Computed values

When Mg3FeO4 (C2/m) is calculated with r2SCAN+U, the maximum sphere-projected spin moment is 3.42 μ_B.
When AcLi2Te4Y (P2/m) is calculated with r2SCAN+rVV10 shifted to the HSE06 gap, the static refractive index n(0) is 2.69, the high-frequency dielectric constant is 7.21, the n(589 nm) is 3.04, the long-wavelength Δn is 0.084, the 589 nm birefringence is 0.146 and the photon energy hν at the 1 per micron onset of direct absorption is 2.57 eV.
When Ge3SiZr5 (P63/mcm) is calculated with r²SCAN, the average volume of zirconium atoms by Bader partitioning is 15.5 Å³, the average volume of germanium atoms by Bader partitioning is 24.2 Å³ and the average volume of silicon atoms by Bader partitioning is 19.8 Å³.
We ran r²SCAN on Fe5Hf4Sc (P4/mmm) and found that its mean imaginary dielectric constant ε₂ due to interband transitions at wavelengths of 800 to 2500 nm is 14.